Computed values

[PBEsol] FeGe2 (I4/mcm): magnetization μ_0M (PBEsol) = 0.00 T